HSE06 predicts that the C_N–O_N center in w-AlN (charge +1, spin 1/2, about C1 symmetry, nucleus: Al with 3 N at 1.87 to 1.91 Å and 1 C at 1.95 Å, 1.95 Å from the atom with the most spin) (remark: the isotropic part lacks core polarization) has a principal ²⁷Al hyperfine value (smallest in size) of -6.95 MHz, a principal ²⁷Al hyperfine value (middle in size) of -8.30 MHz and a principal ²⁷Al hyperfine value (largest in size) of 14.4 MHz.
HSE06 predicts that the Hf_Al–Si_Al center in theta-Al₂O₃ [C2/m] (charge -1, spin 1/2, on the Al site with 4 O at a mean 1.77 Å and the Al site with 6 O at a mean 1.93 Å, about Cs symmetry, nucleus: Al with 4 O at 1.76 to 1.81 Å, 2.98 Å from the atom with the most spin, mean of 2 alike) (remark: the isotropic part lacks core polarization) has a principal ²⁷Al hyperfine value (smallest in size) of 53.6 MHz, a principal ²⁷Al hyperfine value (middle in size) of 54.5 MHz and a principal ²⁷Al hyperfine value (largest in size) of 87.8 MHz.